low quartz (SiO2), (C_Si + Mg_Si) complex, charge -1, spin 1/2, about C1 symmetry, nucleus: O with 2 Si at 1.61 to 1.62 Å, 2.52 Å from the atom with the most spin by DD-PBE0 on HSE06 geometries => ¹⁷O isotropic hyperfine coupling constant -17.1 MHz, oxygen-17 anisotropic hyperfine constant b, defined by A∥ = a + 2b -6.32 MHz, quadrupolar coupling constant χ of oxygen-17 -5.40 MHz, atomic spin population (Voronoi partitioning) 0.031 electrons
beta-Ga2O3 (space group C2/m), interstitial N, charge +1, spin 1, about Cs symmetry, nucleus: O with 4 Ga at 1.89 to 2.10 Å, 2.81 Å from the atom with the most spin, mean of 2 alike by PBEsol on HSE06 geometries => ¹⁷O isotropic hyperfine coupling constant -5.32 MHz, oxygen-17 anisotropic hyperfine constant b, defined by A∥ = a + 2b -2.64 MHz, quadrupolar coupling constant χ of oxygen-17 -2.60 MHz, atomic spin population (Voronoi partitioning) 0.032 electrons
m-ZrO2, O_i center, charge -1, spin 1/2, about C1 symmetry, nucleus: O with 3 Zr at 2.06 to 2.12 Å, 4.46 Å from the atom with the most spin by PBEsol on HSE06 geometries (remark: this charge is never the stable one) => ¹⁷O isotropic hyperfine coupling constant -4.97 MHz, oxygen-17 anisotropic hyperfine constant b, defined by A∥ = a + 2b -4.32 MHz, quadrupolar coupling constant χ of oxygen-17 -0.57 MHz, atomic spin population (Voronoi partitioning) 0.027 electrons
bixbyite In2O3, Li_In center, charge -1, spin 1/2, on the In site with 6 O at a mean 2.19 Å, about C1 symmetry, nucleus: O with 4 In at 2.16 to 2.28 Å, 2.64 Å from the atom with the most spin by HSE (remark: this charge is never the stable one) => ¹⁷O isotropic hyperfine coupling constant -13.6 MHz, oxygen-17 anisotropic hyperfine constant b, defined by A∥ = a + 2b -14.3 MHz, quadrupolar coupling constant χ of oxygen-17 -1.13 MHz, asymmetry parameter of the electric-field-gradient (EFG) tensor 0.56, atomic spin population (Voronoi partitioning) 0.079 electrons, s-orbital spin population in the atom's PAW sphere 0.002 electrons
sapphire (Al2O3), (C_Al + Va_Al) complex, charge +2, spin 2, about C1 symmetry, nucleus: O with 3 Al at 1.89 to 1.98 Å, with the most spin, mean of 2 alike by r2SCAN on HSE06 geometries (remark: the ground state is unsure; in a test radical the isotropic part was over 25% off the all-electron value) => ¹⁷O isotropic hyperfine coupling constant -22.9 MHz, oxygen-17 anisotropic hyperfine constant b, defined by A∥ = a + 2b -27.2 MHz
monoclinic HfO2 (space group P21/c), interstitial Ti, charge +3, spin 1/2, about C1 symmetry, nucleus: O with 1 Ti at 1.97 Å and 3 Hf at 2.14 to 2.23 Å, 1.97 Å from the atom with the most spin by r2SCAN on HSE06 geometries (remark: in a test radical the isotropic part was over 25% off the all-electron value) => ¹⁷O isotropic hyperfine coupling constant -0.31 MHz, oxygen-17 anisotropic hyperfine constant b, defined by A∥ = a + 2b -3.92 MHz
HfZrO4 (space group Pc, monoclinic), Cu_Hf center, polar orthorhombic phase, Hf and Zr in alternate (001) planes, charge +2, spin 3/2, about C1 symmetry, nucleus: O with 2 Zr at 2.09 Å, 1 O at 2.19 Å and 1 Hf at 2.65 Å, 3.56 Å from the atom with the most spin by r2SCAN on HSE06 geometries (remark: a lower, rearranged state exists; in a test radical the isotropic part was over 25% off the all-electron value) => ¹⁷O isotropic hyperfine coupling constant -25.8 MHz, oxygen-17 anisotropic hyperfine constant b, defined by A∥ = a + 2b -31.5 MHz
rutile SnO2 (space group P42/mnm), vacancy of Sn, charge -3, spin 1/2, about C1 symmetry, nucleus: O with 3 Sn at 2.07 to 2.08 Å, 2.61 Å from the atom with the most spin by DD-PBE0 on HSE06 geometries => ¹⁷O isotropic hyperfine coupling constant -13.2 MHz, oxygen-17 anisotropic hyperfine constant b, defined by A∥ = a + 2b -12.2 MHz, quadrupolar coupling constant χ of oxygen-17 5.76 MHz, atomic spin population (Voronoi partitioning) 0.065 electrons
InGaZnO4 (space group P2/m, monoclinic), (Al_Ga + N_O) complex, Ga and Zn ordered in rows, charge +2, spin 1/2, on the O site with 2 Ga and 2 Zn at a mean 1.99 Å, about Cs symmetry, nucleus: O with 1 N at 1.37 Å, 1 Al at 2.04 Å and 1 In at 2.23 Å, 1.37 Å from the atom with the most spin by HSE => ¹⁷O isotropic hyperfine coupling constant -34.8 MHz, oxygen-17 anisotropic hyperfine constant b, defined by A∥ = a + 2b -59.9 MHz, quadrupolar coupling constant χ of oxygen-17 -10.7 MHz, asymmetry parameter of the electric-field-gradient (EFG) tensor 0.61, atomic spin population (Voronoi partitioning) 0.340 electrons, s-orbital spin population in the atom's PAW sphere 0.006 electrons
HfSiO4 (space group I41/amd), P on Si's site, charge -2, spin 1/2, about C1 symmetry, nucleus: O with 1 Si at 1.67 Å and 2 Hf at 2.10 to 2.12 Å, 2.72 Å from the atom with the most spin by DD-PBE0 on HSE06 geometries (remark: this charge is never the stable one) => ¹⁷O isotropic hyperfine coupling constant -17.5 MHz, oxygen-17 anisotropic hyperfine constant b, defined by A∥ = a + 2b -1.99 MHz, quadrupolar coupling constant χ of oxygen-17 -2.36 MHz, atomic spin population (Voronoi partitioning) 0.014 electrons
rutile TiO2, Fe_Ti center, charge +1, spin 3/2, about C2v symmetry, nucleus: O with 3 Ti at 1.92 to 2.03 Å, 3.54 Å from the atom with the most spin, mean of 2 alike by DD-PBE0 on HSE06 geometries (remark: this charge is never the stable one; the ground state is unsure) => ¹⁷O isotropic hyperfine coupling constant -0.19 MHz, oxygen-17 anisotropic hyperfine constant b, defined by A∥ = a + 2b -0.46 MHz, atomic spin population (Voronoi partitioning) 0.005 electrons
zincite (ZnO), Fe_Zn center, charge +1, spin 5/2, about C3v symmetry, nucleus: O with 1 Fe at 1.90 Å and 3 Zn at 2.03 Å, 1.9 Å from the atom with the most spin, mean of 4 alike by PBEsol on HSE06 geometries => ¹⁷O isotropic hyperfine coupling constant -10.1 MHz, oxygen-17 anisotropic hyperfine constant b, defined by A∥ = a + 2b -1.93 MHz, quadrupolar coupling constant χ of oxygen-17 -0.08 MHz, atomic spin population (Voronoi partitioning) 0.210 electrons